Computed values

crystal & space group & system & theory & remark & result \\
\hline
rhombohedral Co$_2$PdNi intermetallic & R$\bar{3}$m & (11$\bar{2}$0) surface plane, film 3.8 angstroms in thickness & MACE-MPA-0 (machine-learned potential) & - & surface formation energy 2.06 J m-2 \\
rammelsbergite (NiAs$_2$) & - & (001) surface plane, film 5.4 angstroms in thickness & r²SCAN & - & density of electronic states g(E) within roughly 0.2 eV on either side of the Fermi level 0.528 states/eV per atom \\
fcc Pd & - & (001) surface plane, film 7.8 angstroms in thickness & GGA-PBEsol & - & density of electronic states g(E) within roughly 0.2 eV on either side of the Fermi level 2.133 states/eV per atom \\
triclinic ordered Cd$_{0.6}$Zn$_{0.4}$S$_{0.6}$Se$_{0.4}$ & P1 & - & GGA-PBEsol & - & atomic volume 23.6 A^3/atom \\
rhombohedral aluminum indium oxide (AlInO$_3$) & R3c & - & LAK & doubtful: it includes the strain energy of another functional's geometry & ΔE$_f$ -2.60 eV/atom \\
monoclinic niobium zirconium titanium silicide (NbZrTi$_2$Si$_4$) & Pm & Ge dopant on a Si site (site 1 of 4), 25% Ge-doped & GGA-PBE & - & density of electronic states g(E) within roughly 0.4 eV on either side of the Fermi level 0.457 states/eV per atom \\
trigonal ordered Al$_2$P$_{0.5}$Sb$_{0.5}$Bi & P3m1 & (11$\bar{2}$0) surface plane, film 10.8 angstroms in thickness & r²SCAN & doubtful: it includes the strain energy of another functional's geometry & surface formation energy 0.38 J m-2 \\
hexagonal Nb$_3$CN$_2$ & P$\bar{6}$m2 & W dopant on a Nb site (next to 3 C and 3 N), 1 out of 12 & GGA-PBE & - & density of electronic states g(E) within roughly 0.4 eV on either side of the Fermi level 0.340 states/eV per atom \\